Simulation summary

Q: What does DFT-r2SCAN give for NpBaCs2F8 [I-4m2, no. 119]?
A: The atomic volume is 20.3 A^3/atom.

Q: What does DFT-r2SCAN give for W2VTa5 [I4/mmm, no. 139]?
A: The electric field gradient Vzz at V is 1.22 ×10²¹ V/m², the asymmetry parameter of the electric field gradient at V is 0.05, the magnitude of the V quadrupole coupling constant is 1.54 MHz, the highest ν_NQR(V) is 0.330 MHz, the electric field gradient Vzz at W is -3.61 ×10²¹ V/m² and the asymmetry parameter of the electric field gradient at W is 0.27.